DFT results

Q: What does r2SCAN+U give for LiCrV3O5 (P2_1/m, #11)?
A: The largest atomic moment is 2.41 μB, the magnetisation is 0.00 T and the lead of parallel spins over the best other order is -354 meV per magnetic atom.